Computed values

[MACE-MPA-0 (machine-learned potential)] Ga2InN2As (Imm2), biaxial ε_∥ = -1.5%, (001) plane (remark: doubtful: it relaxed to a cell whose proportions differ from the given one's by over 8%): lowest zone-center optical phonon frequency (negative if imaginary) = 59.72 1/cm
[GGA-PBEsol] Sc7ZrSb4 (I-42m): lowest zone-center optical phonon frequency (negative if imaginary) = 86.56 1/cm
[GGA-PBEsol] ordered AlP0.8As0.2 (I-4m2), -2.4% strain applied along the [100] axis: lowest zone-center optical phonon frequency (negative if imaginary) = 81.26 1/cm, direction-averaged lattice contribution to the thermal conductivity at 300 K = 39.18 W/mK, κ_lat ⊥ c at 300 K = 45.62 W/mK, average κ_L at 300 K (isotopically pure) = 39.18 W/mK
[GGA-PBEsol] MoNbTiN3 (Cm): lowest zone-center optical phonon frequency (negative if imaginary) = 247.2 1/cm
[HSE06+D3(BJ)] SnS2 (R-3m), biaxial ε_∥ = +1.6%, (0001) plane: lowest zone-center optical phonon frequency (negative if imaginary) = 28.71 1/cm
[GGA-PBEsol] Ga2InSbN4 (R3m): lowest zone-center optical phonon frequency (negative if imaginary) = -33.44 1/cm
[GGA-PBEsol] Cd5SSeTe3 (R3m), +1.6% uniaxial strain along [0001]: lowest zone-center optical phonon frequency (negative if imaginary) = 21.07 1/cm
[r²SCAN] NbZnLaCaO6 (P1): lowest zone-center optical phonon frequency (negative if imaginary) = 55.77 1/cm, direction-averaged optical dielectric constant = 4.699, directionally averaged long-wavelength refractive index = 2.168
[r²SCAN] L12 Ni3Ge, ε = +1.6% along [111], all other strain components zero: lowest zone-center optical phonon frequency (negative if imaginary) = 157.3 1/cm
[GGA-PBEsol] GaYH6 (R-3m), biaxial ε_∥ = -1%, (0001) plane: lowest zone-center optical phonon frequency (negative if imaginary) = 135.4 1/cm
[GGA-PBEsol] ordered HfSiSe0.5S0.5 (P4mm), constrained to the Hf2Ge2SeS lattice: lowest zone-center optical phonon frequency (negative if imaginary) = 91.21 1/cm
[r²SCAN] SrMgO2 (P4/nmm), on the lattice of BaMgO2: lowest zone-center optical phonon frequency (negative if imaginary) = 45.93 1/cm, direction-averaged optical dielectric constant = 3.373, directionally averaged long-wavelength refractive index = 1.837, optical anisotropy Δn (n_e − n_o) = 0.052
[GGA-PBEsol] Ag2Ca (Imma), biaxial ε_∥ = +1.5%, (010) plane: lowest zone-center optical phonon frequency (negative if imaginary) = 58.51 1/cm
[r²SCAN] CuAl2-type NiZr2: lowest zone-center optical phonon frequency (negative if imaginary) = 122.9 1/cm
[LDA] InAgLaSr (F-43m): lowest zone-center optical phonon frequency (negative if imaginary) = 58.09 1/cm
[GGA-PBEsol] ordered Rb0.5K0.5PF4 (C2): lowest zone-center optical phonon frequency (negative if imaginary) = 47.34 1/cm, direction-averaged optical dielectric constant = 2.097, directionally averaged long-wavelength refractive index = 1.448
[r²SCAN] Al2Ag2La (I4/mmm), at a pressure of 1.5 GPa: lowest zone-center optical phonon frequency (negative if imaginary) = 65.31 1/cm
[HSE03] TiNH (F-43m): lowest zone-center optical phonon frequency (negative if imaginary) = 192.8 1/cm
[PET-MAD-S 1.6 (machine-learned potential)] ordered Ga0.25Al0.75P0.5Sb0.5 (R3m), shear strain of +3.6% between the [11-20] and [1-100] directions: lowest zone-center optical phonon frequency (negative if imaginary) = 44.43 1/cm
[HSE] ZnPt3V2 (P4/mmm), -0.75% strain applied along the [001] axis: lowest zone-center optical phonon frequency (negative if imaginary) = 69.82 1/cm
[BEEF-vdW] Hf2CuAl (Pmmm): lowest zone-center optical phonon frequency (negative if imaginary) = 86.25 1/cm
[vdW-DF] SbInS3 (R3c): lowest zone-center optical phonon frequency (negative if imaginary) = 44.00 1/cm
[rVV10] PtSn2SSe5 (P3m1), at a pressure of 4 GPa: lowest zone-center optical phonon frequency (negative if imaginary) = 32.44 1/cm
[PET-MAD-S 1.6 (machine-learned potential)] CaAlF6 (Fm-3m), -0.75% uniaxial strain along [111]: lowest zone-center optical phonon frequency (negative if imaginary) = -48.18 1/cm